First-principles data

r²SCAN run on LiCu₂TaSe₄ (lithium copper tantalum selenide) (No. 111) finished: average electron effective mass = 0.97 m₀